Q: What does HSE06 on r²SCAN geometries give for an In atom (neighbours O at 2.08, 2.13, 2.18, 2.26 and 2.30 Å; H at 1.84 Å; nearest metal Ga at 3.09 Å; 1.84 Å from the defect) at an O vacancy holding one H (charge -1; as H on metal; the missing O was bonded to 1 In and 2 Ga; nearest metals Ga at 1.6 Å, Ga at 1.6 Å, In at 2.3 Å, In at 3.4 Å and Ga at 3.6 Å) in amorphous In-Ga oxide (In:Ga = 1:1) (remark: such values missed their lab check, which had only other elements; a learned potential made the glass; metals trap two of the electrons, and in HSE06 such forms are almost never as stable as charge +1)?
A: The quadrupole coupling C_Q of ¹¹⁵In is -114 MHz and the field-gradient asymmetry η is 0.43.

Q: What does ωB97M-V/SMD//B3LYP-D4 give for the aqueous cleavage of the Si-Sb bond of SiH2(OH)-SbH2 (a cluster model of antimony-doped silicon) by acid hydrolysis with H3O⁺ (3 additional explicit H₂O, etchant at 1 mol L⁻¹, associative reaction path) (remark: this method missed its lab check; the change with temperature is unreliable; probably too high, as the hydronium must stay beside the bond)?
A: The Gibbs energy barrier at 80 °C (largest rise from the reactants or any minimum reached first) is 121.4 kJ/mol, the log10 of the Eyring rate per bond in s⁻¹ (80 °C, 1 mol/L of etchant) is -5.1, the Gibbs energy barrier at 160 °C (largest rise from the reactants or any minimum reached first) is 136.7 kJ/mol and the log10 of the Eyring rate per bond in s⁻¹ (160 °C, 1 mol/L of etchant) is -3.5.

Task: estimate the PBEsol on HSE06 geometries result for Cu on Ge's site in diamond-cubic Ge [Fd-3m] (at the measured lattice, charge -1, spin 1, about C3v symmetry, nucleus: Ge with 1 Cu at 2.31 Å and 3 Ge at 2.45 Å, 2.31 Å from the atom with the most spin) (remark: the ground state is unsure; probably depends on the cell's size; sensitive to the k-mesh).
Answer: net spin on the atom (in its Voronoi cell) 0.013 electrons

Q: What does r²SCAN on r²SCAN+rVV10 geometries give for a C atom (in C5H5Co; bonded to H, 2 C and Co; one of 5 alike) of the adsorbed product of the step CoCp2 → Co(C5H5)* + C5H5* on adsorbate-free W (110) facet (coverage 0.88 × 10¹⁴ cm⁻²) (remark: the product may have lower forms)?
A: The Bader charge of C (ground state) is -0.16 e, the Bader charge of C (with the core hole, counting its charge) is -1.25 e, the adsorbate's gain of Bader electrons with the core hole (which overstates the charge transfer) is 0.78 and the range of the initial-state C 1s shifts over the like atoms (highest less lowest) is 0.10 eV.

Q: What does TASK give for a Ga vacancy near the interface between SiO2 and GaN(1-100) (interface 2, 4.3 Å into GaN, 4×N coordination) (remark: one site in one model; the same calculation in HSE06 missed its lab check)?
A: The effective correlation energy U (charge -1) is 0.53 eV and the effective correlation energy U (charge -2) is 0.55 eV.

Task: estimate the r2SCAN result for Na in solid solution in Ti [P63/mmc, No. 194] (remark: this method missed its lab check on differences between solutes; this route is in doubt).
Answer: equilibrium activation energy of diffusion by vacancies, from its most stable site 2.63 eV

Task: estimate the r2SCAN result for an O atom (bonded to 3 In and 1 Zn; 3.83 Å from the defect) at an O vacancy with one H 2.8 Å away (charge -1; as H on metal; the missing O was bonded to 1 In, 1 Ga and 2 Zn; the metals nearest to the vacant site are Ga at 1.5 Å, In at 1.8 Å, Zn at 2.7 Å, Zn at 2.9 Å and Zn at 3.0 Å) in a-In–Ga–Zn–O with cation ratio In:Ga:Zn = 3:1:2 (remark: not checked against measurements; a learned potential made the glass; it may ionize in a larger cell; metals trap two of the electrons, and in HSE06 such forms are almost never as stable as charge +1; without the cell's charged background, about 0.2 eV higher per unit of positive charge; with the core hole its sign may differ).
Answer: initial-state O 1s binding-energy shift (relative to its element's mean in the defect-free film) 0.03 eV and initial-state O 1s binding-energy shift (relative to the same atom without the defect) -0.09 eV

Q: What does harmonic transition-state theory on RPBE//rev-vdW-DF2 give for SiH3CH3* → SiH2CH3* + H* on the Ni-terminated (100) surface of δ-Ni2Si (b < a < c setting) with 7.6 CH3/nm² preadsorbed (slab cell with a surface area of 1.05 nm²) (remark: the surface itself rearranges; the layer rearranges into a higher form than its reference, and a lower one may exist; the search may have missed a lower arrangement of the layer; getting through the layer probably has a higher barrier)?
A: The log10 of the backward rate constant in s⁻¹ (300 °C, per site at unit coverages) is 9.1.

Q: What does r2SCAN give for a Ga atom (neighbours O at 1.81, 1.82, 1.82 and 2.01 Å; nearest metal In at 2.85 Å; 2.9 Å from the defect) at an O vacancy (charge +2; the missing O was bonded to 1 In, 2 Ga and 1 Zn; nearest metals Zn at 2.4 Å, Ga at 2.5 Å, In at 2.8 Å, Ga at 2.9 Å and Ga at 3.5 Å) in a-In–Ga–Zn–O with cation ratio In:Ga:Zn = 3:2:1 (remark: such values missed their lab check; a learned potential made the glass)?
A: The quadrupole coupling C_Q of ⁷¹Ga is 30.7 MHz and the field-gradient asymmetry η is 0.25.

Task: estimate the LAK on r²SCAN geometries result for an O atom (bonded to 1 In and 2 Ga at 1.83 to 2.16 Å) in a-In–Ga–Zn–O with cation ratio In:Ga:Zn = 2:1:1 (non-defective cell, melt-quench realization 8) (remark: such values missed their lab check; a learned potential made the glass).
Answer: quadrupole coupling C_Q of ¹⁷O 4.21 MHz

Task: estimate the r²SCAN on HSE06 geometries result for Mg on In's site next to Mg on In's site in bixbyite In2O3 [Ia-3] (charge -1, spin 1/2, on the In site with 6 O at a mean 2.18 Å and the In site with 6 O at a mean 2.19 Å, about C1 symmetry, nucleus: Mg with 6 O at 2.12 to 2.26 Å, part of the defect, 2.26 Å from the atom with the most spin) (remark: this charge is never the stable one; the isotropic part lacks core polarization).
Answer: isotropic ²⁵Mg hyperfine coupling a 1.65 MHz and axial ²⁵Mg hyperfine coupling b (A∥ = a + 2b) -0.17 MHz

Q: What does r2SCAN give for Ru_Ni at the (011) twin boundary of MnP-type NiSi (area per solute atom of 0.66 nm²) (remark: not checked against measurements)?
A: The segregation energy from a substitutional site in bulk NiSi (negative if bound) (most stable site) is -0.07 eV.

Task: estimate the optB88-vdW//rev-vdW-DF2 result for surface decomposition of AlH3Cl* to AlH2Cl* + H* on the Al termination of Ni2Al3(10-11) (remark: the same calculation in rev-vdW-DF2 missed its lab check).
Answer: activation barrier from the adsorbed reactant 0.38 eV

Q: What does r²SCAN ΔSCF on HSE06 geometries give for an O atom (bonded to 1 H at 1.03 Å and 2 Si at 1.72 to 1.74 Å; bonded to the added H; 3.4 Å into the amorphous SiO2 from the interface) at interstitial H (charge +1; 4.1 Å into the amorphous SiO2 from the interface) in a stack of amorphous SiO2 film on amorphous InGaZnO4 (remark: atoms' shifts narrowly missed their lab check; one small model of the interface)?
A: The core-level O 1s binding-energy shift (relative to the same atom without the defect) is 3.15 eV.

Q: What does r²SCAN+rVV10 give for BCl3 adsorbed on hydroxylated monoclinic ZrO2(001) with 7.5 × 10¹⁴ bridging OH per cm² (molecularly adsorbed at 0.93 per nm²)?
A: The net Bader charge on the adsorbate is 0.06 e and the vacuum level shift on adsorption is 0.72 eV.

Task: estimate the PBEsol on HSE06 geometries result for a defect pair of C incorporated on the O sublattice and Mg incorporated on the Al sublattice in sapphire (Al2O3) (charge -1, spin 1, about C1 symmetry, nucleus: O with 4 Al at 1.85 to 2.00 Å, 2.66 Å from the atom with the most spin).
Answer: isotropic ¹⁷O hyperfine coupling a -9.07 MHz, axial ¹⁷O hyperfine coupling b (A∥ = a + 2b) -4.10 MHz, quadrupole coupling eQVzz/h of ¹⁷O 2.37 MHz and net spin on the atom (in its Voronoi cell) 0.051 electrons

Task: estimate the harmonic transition-state theory on r²SCAN+rVV10//rev-vdW-DF2 result for the cleavage of CH3N(CH2)CH3* into CH3N(CH)CH3* and H* on the Al/Cu-terminated (101) surface of θ-phase CuAl2 (remark: the same calculation in rev-vdW-DF2 missed its lab check on barriers).
Answer: log10 of the forward rate constant in s⁻¹ (200 °C) 3.7, log10 of the forward rate constant in s⁻¹ (300 °C) 5.6, log10 of the forward rate constant in s⁻¹ (400 °C) 7.0 and log10 of the backward rate constant in s⁻¹ (300 °C, per site at unit coverages) 8.5

Q: What does rev-vdW-DF2 on r²SCAN+rVV10 geometries give for the reaction Si-H + HCl → Si-Cl + H2 of one molecule with one Si-H bond in silicon-rich hydrogenated amorphous silicon nitride (SiN:H) with 13% H (modelled as Si52N56H16) (at one 1.48 Å bond picked for a low transition state, with the attacked Si bonded to 1 H and 3 N, and the leaving H to 1 Si) (remark: the same calculation in r2SCAN+rVV10 missed its lab check on reaction energies; the glass is a bond-switching model)?
A: The reaction energy (from the free gas and the empty glass, with the by-product removed to the gas, negative if favourable) is -0.76 eV.

Q: What does PBEsol on r²SCAN geometries give for In incorporated on the Ti sublattice in TiB2 [P6/mmm, No. 191] (remark: not checked against measurements; may not be converged with the cell's size)?
A: The solution energy (against bulk In and bulk Ti) is 6.93 eV.

Task: estimate the r²SCAN+rVV10 result for a Ge•(Si₂Ge) dangling bond near the relaxed Si0.5Ge0.5(001)/SiO2 boundary (0.5 Å into the Si0.5Ge0.5 from interface 2, total charge 0, reaction: Ge• + NH3 → Ge-NH2 + H) (remark: one path at one site in one model; the bonds that change differ from those named; the released atom ends up bonded, not free; not checked against measurements).
Answer: reverse barrier 0.38 eV

Task: estimate the DD-r²SCAN result for a defect pair of C incorporated on the O sublattice and Sn incorporated on the Hf sublattice in baddeleyite-type HfO2 (4-coordinate O site, mean O–Hf bond length 2.20 Å, spin-only moments 1 μB (charge -1) and 0 μB (charge -2)) (remark: one charge is never the lowest (negative U); such barriers missed their lab check, and real ones can be far lower).
Answer: classical capture barrier from the configuration-coordinate curves (electron capture at charge -1) 1.01 eV and Marcus capture barrier (electron capture at charge -1) 0.99 eV

Q: What does rev-vdW-DF2 give for the reaction Ir(MeCp)(chd)* → Ir(MeCp)* + chd* on Ir(211) precovered with 7.7 NH per nm² (1.82 nm² cell, chd: 1,3-cyclohexadiene) (remark: the barrier may be far too high, as the path may not begin at the reactant's lowest pose; a lower path may have been missed; DFT didn't follow the whole path)?
A: The Ir-C distance in the transition state (breaking bond) is 3.09 Å, the magnitude of the transition state's imaginary frequency (rigid slab) is 54 cm-1, the net Bader charge on the adsorbate in the transition state is -0.21 e and the zero-point correction to the forward barrier is -0.11 eV.

Q: What does transition-state theory on HSE06-D3(BJ)//r²SCAN+rVV10 give for the reaction Si2H6(g) → SiH3* + SiH3* (dissociative adsorption) at two top atoms that face each other across a trough (bare Si and bare Si) on H-terminated Si(110) except at the reaction site (in-plane supercell area 1.25 nm²) (remark: r2SCAN+rVV10 missed its lab check on barriers; a barrierless path may exist)?
A: The log10 of the rate of crossing the barrier in s⁻¹ (from the gas at 1 Torr, per free site, 400 °C) is 1.8, the log10 of the rate of crossing the barrier in s⁻¹ (from the gas at 1 Torr, per free site, 600 °C) is 2.0, the log10 of the rate of crossing the barrier in s⁻¹ (from the gas at 1 Torr, per free site, 800 °C) is 2.2, the log10 of the rate of crossing the barrier in s⁻¹ (from the gas at 1 Torr, per free site, 1000 °C) is 2.3, the log10 of the rate constant of crossing the barrier in s⁻¹ (from the adsorbed state, 400 °C) is 8.1 and the log10 of the rate constant of crossing the barrier in s⁻¹ (from the adsorbed state, 600 °C) is 8.8.

Task: estimate the r2SCAN result for ZrO2 with the monoclinic P21/c structure and dual cation substitution by Ge (6.25%) and Ti (6.25%) (zero stress, one Zr28Ge2Ti2O64 special quasirandom structure (SQS)) (remark: not checked against measurements; the polar phase is strongly distorted).
Answer: energy relative to the polar Pca21 phase -33.1 meV per formula unit